tetragonal Zr$_{2}$MnCu (P4/mmm), (110) facet, 6.8 Å film
functional: r2SCAN
workfunction: 4.03 eV

tetragonal Mg$_{2}$Hf$_{2}$Ti (I4/mmm), (110) facet, 8.5 Å film
functional: r2SCAN
workfunction: 3.76 eV

tetragonal La$_{4}$RhPd (P4/mcc), (101) facet, 4.7 Å film
functional: HSEsol
workfunction: 2.75 eV

tetragonal ZrTaSi (P4/nmm), (100) facet, 9.5 Å film
functional: HISS
workfunction: 4.11 eV

tetragonal PtNi$_{4}$Cu$_{4}$ (I4/mmm), (110) facet, 10.7 Å film
functional: PBEsol
workfunction: 4.97 eV

orthorhombic PtPd$_{5}$GeSi$_{2}$ (Amm2), (010) facet, 11.2 Å film
functional: PBEsol
remark: doubtful
workfunction: 4.77 eV

tetragonal AgAl$_{8}$ (I4/mmm), (110) facet, 12.1 Å film
functional: HSE06
workfunction: 4.48 eV

HfZrV2S8 (C2/m), sheet, 1 layer
functional: rVV10
workfunction: 6.06 eV

tetragonal ZrCuSiP (P4/nmm), (100) facet, 5.3 Å film
functional: r2SCAN
workfunction: 4.72 eV

tetragonal CuAu$_{5}$Sn$_{4}$ (I4), (110) facet, 17.8 Å film
functional: PBEsol
workfunction: 4.40 eV

monoclinic Sr$_{4}$Cu$_{2}$Al$_{3}$ (C2/m), (110) facet, 7.8 Å film
functional: PBEsol
workfunction: 2.49 eV

IrPTe, (100) surface slab, about 10 Å thick (on the ordered crystal's own axes), with Se for the outermost Te
functional: LDA
workfunction: 5.14 eV

LaScSe$_{2}$, (11$\bar{2}$0) surface slab, about 12 Å thick (on the ordered crystal's own axes), with Y for the outermost La
functional: HSE06
workfunction: 2.84 eV

orthorhombic Ta$_{3}$W$_{3}$Mo$_{2}$ (Immm), (010) facet, 11.3 Å film
functional: r2SCAN
workfunction: 4.79 eV

Mg4Pt2Ga3, (100) film, about 14 Å thick (on the ordered crystal's own axes), with Li for the outermost Mg
functional: HSE06
remark: doubtful
workfunction: 3.10 eV

monoclinic ScBiS$_{2}$ (C2/c), (010) facet, 9.1 Å film
functional: AM05
remark: doubtful
workfunction: 4.12 eV